Simulation summary

* trigonal La9Co2NiBi3 in P-3m1, -1.2% uniaxial strain along [1-100]: r2SCAN meta-GGA elastic strain energy 0.612 meV atom⁻¹, uniaxial normal stress (compression negative) -0.539 GPa
* Pt2Ge2SSe3 in I4/mmm, at 4 GPa: DFT (PBEsol) mean atomic volume 17.7 Å^3/atom
* LuAg5 in C2/m: DFT (PBEsol) theoretical bandgap 0.00 eV
* monoclinic LaWO4 in C2/c, +1% biaxial strain in the (010) plane: r2SCAN meta-GGA a-axis lattice constant 7.065 Å, lattice parameter b 11.49 Å, c-axis lattice parameter 5.173 Å, ρ_calc 7.782 g/cm^3, nearest-neighbor distance averaged over all atoms 1.993 Å, minimum first-shell coordination distance d_min of O 1.857 Å
* trigonal In2Al4N3P3 in P3m1: PET-OMat-S (machine-learned potential) ΔEf -0.41 eV atom⁻¹
* delta′-NbN in P63/mmc: BLYP DOS near EF (about ±0.2 eV) 0.219 states/eV per atom, average vF 4.099 10⁵ m/s
* orthorhombic Rh5Al3 in Cmmm: r2SCAN meta-GGA mean atomic volume 13.5 Å^3/atom
* tetragonal Ru3Co2 in I4/mmm, -1.2% uniaxial strain along [001]: DFT (PBEsol) a-axis lattice constant 2.626 Å, c-axis lattice parameter 17.58 Å, ρ_calc 11.53 g/cm^3, nearest-neighbor distance averaged over all atoms 2.507 Å, minimum first-shell coordination distance d_min of Co 2.424 Å, maximum first-shell bond length around cobalt 2.626 Å
* PdAu2Sn4 in R-3m: DFT-LDA DOS near EF (about ±0.2 eV) 0.421 states/eV per atom
* tetragonal Hf5Sb4 in I4/m: BEEF-vdW ΔEf -0.38 eV atom⁻¹
* monoclinic Ag7Cu3 in C2/m, at 4 GPa: MACE-MPA-0 (machine-learned potential) mean atomic volume 15.7 Å^3/atom
* MnHgTe2 in R-3m, spins parallel: DFT-LDA mean atomic volume 23.6 Å^3/atom
* Zr2AgNi3In2 in P-4m2, -3% uniaxial strain along [001]: r2SCAN+SOC DOS near EF (about ±0.2 eV) 0.637 states/eV per atom
* triclinic YGaI2Cl2 in P-1, +2% biaxial strain in the (001) plane: HSE06 hybrid DFT theoretical smallest valence-to-conduction band gap at the same k-point 2.618 eV
* tetragonal Ca2Li2STeF2 in P4mm: GLLB-SC me* 0.47 m₀
* trigonal Mg2HgZnS4 in P3m1: DFT (PBEsol) (remark: doubtful) average high-frequency dielectric constant 5.722, directionally averaged long-wavelength refractive index 2.392
* tetragonal CoNi2Ga3 in P4/mmm: r2SCAN meta-GGA bulk elastic modulus 184 GPa
* C9H8BrNO2 in P-1, at 4 GPa: r2SCANh theoretical smallest valence-to-conduction band gap at the same k-point 2.398 eV
* orthorhombic Hf2MoCoIr2Si3 in Amm2: MACE-MPA-0 (machine-learned potential) mean atomic volume 14.8 Å^3/atom
* orthorhombic NiFe3O6 in Cmmm, -1.5% uniaxial strain along [001]: AM05 magnetization M 0.42 μB per atom
* Hf4Zn2In5 in P2/m: HISS DOS near EF (about ±0.4 eV) 0.250 states/eV per atom
* trigonal Nb4CoPtAl6 in P-3m1, -0.8% biaxial strain in the (0001) plane: MACE-MPA-0 (machine-learned potential) mean atomic volume 15.4 Å^3/atom
* Hf5RhCo4 in P4/mmm: MACE-MPA-0 (machine-learned potential) stiffness matrix element C44 51.25 GPa, νH 0.357, polycrystalline longitudinal sound velocity 4.055 km s⁻¹, transverse acoustic velocity vT in polycrystalline form 1.911 km s⁻¹, Debye temperature from elastic constants 254.2 K
* orthorhombic Hf2PtSi2 in Immm: PET-OMat-S (machine-learned potential) (remark: without LO-TO splitting) highest Γ-point phonon frequency 458 cm⁻¹